[HSE06 on r2SCAN geometries] amorphous In-Ga oxide (In:Ga = 3:1), 108 O atoms, defect-free, quenched sample 8 (remark: such values missed their lab check; a learned potential made the glass): mean size of the quadrupole coupling C_Q of ¹⁷O (over all) = 3.49 MHz, mean size of the quadrupole coupling C_Q of ¹⁷O (over the 44 bonded to 3 metals) = 4.90 MHz, mean size of the quadrupole coupling C_Q of ¹⁷O (over the 63 bonded to 4 metals) = 2.46 MHz